Computed values

With PET-OMat-S (machine-learned potential), we obtain for La1 Pd2 Sb2 in #129 a volume of 23.3 Å³ per atom.

With MACE-MPA-0+D3(BJ) (machine-learned potential), we obtain for As3 Ga1 In5 P3 in #6 a volume of 26.3 Å³ per atom.

With DFT (LDA), we obtain for Hf1 O10 W2 Zr1 in #1 a volume of 11.9 Å³ per atom.

Calculations on Nb1 S4 W1 in #8 with rev-vdW-DF2 yield a volume of 18.4 Å³ per atom.

Calculations on SnPb3Ge4 in I-42m with DFT-PBEsol yield a volume of 30.8 Å³ per atom.

With SevenNet-0 (machine-learned potential), we obtain for Au2 Bi2 In1 Sn1 in #160 a volume of 28.0 Å³ per atom.

With EAM (force field), we obtain for NiAg2Cu3 in C2/m a volume of 13.9 Å³ per atom.

With SevenNet-0 (machine-learned potential), we obtain for HfNiSi2 in Pmn21 a volume of 14.1 Å³ per atom.